RPBE//rev-vdW-DF2 run on elementary step CH3CH(CH3)OH* → CH3CH(CH3)O* + H* on Mo(110) precovered with 2.3 cyclopentadienyl groups per nm², lateral cell area: 1.75 nm² (remark: any barrier to entering the layer is left out) finished: transition-state energy referenced to the vapour-phase reactant = 0.79 eV
RPBE//rev-vdW-DF2 run on the reaction Rh(MeCp)(chd)* → Rh(cyclo[C(CH2)CHCHCHCH])(chd)* + H* on Rh(111) precovered with 7.6 O per nm², 1.57 nm² cell, chd: 1,3-cyclohexadiene (remark: the layer has a lower arrangement that the search missed; the barrier may be too high, as the path starts above the reactants' lowest state; the layer rearranges into a higher form than its reference, and a lower one may exist; the search may have missed a lower arrangement of the layer; any barrier to entering the layer is left out) finished: transition-state energy referenced to the vapour-phase reactant = 2.06 eV
optB88-vdW//rev-vdW-DF2 run on Ru(acac)3* ⟶ Ru(acac)2* + acac* over Ru(10-15) at a precoverage of 4.1 CH3 nm⁻², 1.69 nm² cell, acac: acetylacetonate (remark: the same calculation in rev-vdW-DF2 missed its lab check on clean surfaces' barriers; any barrier to entering the layer is left out) finished: transition-state energy referenced to the vapour-phase reactant = -3.06 eV
r2SCAN+rVV10//rev-vdW-DF2 run on the reaction CH3OH* → CH3O* + H* on Ir(211) precovered with 1.6 (MeCp) per nm², 1.82 nm² cell (remark: the same calculation in rev-vdW-DF2 missed its lab check on clean surfaces' barriers; any barrier to entering the layer is left out) finished: transition-state energy referenced to the vapour-phase reactant = -0.47 eV